First-principles data

Calculations on Ni<sub>5</sub>Mn (P-62m) (-2.25% biaxial strain in the (0001) plane) with r²SCAN yield a density of states N(E) averaged over approximately E<sub>F</sub> ± 0.2 eV of 0.949 states/eV per atom, a spin polarization around the Fermi energy of -67.90 % and a highest spin moment of any atom of 3.510 Bohr magnetons. Calculations on Ni<sub>2</sub>RuSi<sub>4</sub> (R-3m) with SCAN+rVV10 yield a density of states N(E) averaged over approximately E<sub>F</sub> ± 0.2 eV of 0.420 states/eV per atom.